Simulation summary

In experiments on unstrained As (amorphous), the band gap is 1.18 eV (300 K).
Q: What does r²SCAN+D3(BJ) give for gray As in R-3m (+4.5% uniaxial strain along [11-20], other dimensions held)?
A: The calculated band gap is 0.00 eV.

Q: What does GGA-PBEsol give for AgSeTeY in R-3m, rhombohedral?
A: The calculated band gap is 1.45 eV.

Task: estimate the HSE06+D3(BJ) result for C14H16N2O6 in P-1, triclinic (external pressure of 4 GPa) (remark: doubtful).
Answer: electron effective mass 2.97 m_e

Task: estimate the GGA-PBEsol result for La2Ru3CoGa4 in P-4m2.
Answer: density of states within about 0.2 eV of the Fermi level 0.499 states/eV per atom

Task: estimate the r2SCAN meta-GGA result for InAl2C in P63/mmc.
Answer: density of states within about 0.2 eV of the Fermi level 0.117 states/eV per atom

Q: What does PET-OMat-S (machine-learned potential) give for Mo2FePt9 in P4/mmm (on the lattice of Cr2FePt9)?
A: The elastic constant C44 is 129.2 GPa, the Poisson's ratio (Hill average) is 0.313, the longitudinal speed of sound in a polycrystal is 4.429 km/s, the transverse speed of sound in a polycrystal is 2.312 km/s and the elastic Debye temperature is 312.7 K.

Experiment gives MnTe2 (cubic, Pa-3) an ordered moment of 5 μB (for Mn, 4.2 K).
Task: estimate the MS-B86bl result for MnTe2 in P6_3mc, hexagonal.
Answer: density of states within about 0.2 eV of the Fermi level 0.423 states/eV per atom, spin polarisation near the Fermi level 66.98 % and largest spin moment on one atom 3.509 μB

Q: What does HSE06 hybrid DFT give for Cr5Nb6Ni in Immm, orthorhombic (under uniaxial strain of -1.2% in the [001] direction)?
A: The density of states within about 0.4 eV of the Fermi level is 0.625 states/eV per atom, the energy relative to the unstrained cell is 1.049 meV/atom and the uniaxial stress, positive in tension is -1.610 GPa.

Q: What does r2SCAN meta-GGA give for CuIrMoW in Pmm2, orthorhombic (external pressure of 5 GPa)?
A: The density of states within about 0.2 eV of the Fermi level is 0.626 states/eV per atom and the mean Fermi velocity is 4.357 10⁵ m/s.

Task: estimate the r2SCAN meta-GGA result for CdZn2HgTe4 in I-4.
Answer: hole mass (harmonic mean over directions) 0.168 m_e

Task: estimate the MACE-MPA-0 (machine-learned potential) result for GeO2Se2Sr2 in C2/m, monoclinic.
Answer: lowest optical phonon at the zone centre (negative if imaginary) -117.8 cm⁻¹

Q: What does HSE06 hybrid DFT give for Ru3V5 in P4/mmm, tetragonal (+2.25% (001) biaxial strain, out-of-plane dimension fixed)?
A: The calculated band gap is 0.00 eV.

Q: What does SevenNet-0 (machine-learned potential) give for As2Sb2TiZr3 in P-6m2, hexagonal?
A: The volume is 21.8 Å³/atom.

Q: What does HSE06 hybrid DFT give for NaCl-type NpS?
A: The magnetic moment is 2.01 μB/atom.

Q: What does r2SCAN meta-GGA give for GaHf2Ni4Zn in P312, trigonal?
A: The volume is 14.0 Å³/atom.

Q: What does HSE06 hybrid DFT give for CsY5S8 in C2/m?
A: The calculated band gap is 3.13 eV.